Q: What does r2SCAN meta-GGA give for the (20-1) surface of Nd4N2Se3 [C2/m] (remark: 4f levels left out)?
A: The VBM depth below vacuum is 5.2 eV.

Task: estimate the r²SCAN+rVV10 result for Sc2MgPo2Te2(0001) [R-3m].
Answer: VBM depth below vacuum 5.7 eV

Task: estimate the r²SCAN+rVV10 result for Li2CeAs2(0001) [P-3m1].
Answer: VBM depth below vacuum 3.8 eV

Q: What does r²SCAN+D4 give for the (0001) surface plane of TiNF (titanium nitride fluoride) [R-3m]?
A: The VBM depth below vacuum is 7.5 eV.